DFT results

With r²SCAN+rVV10, we obtain for C$_{12}$H$_{32}$Br$_{2}$CuO$_{10}$ (P$\bar{1}$, no. 2) a ΔE$_{hull}$ of 163 meV per atom, an atomization energy per atom of 4.06 eV per atom and a theoretical density of 1.84 g cm⁻³.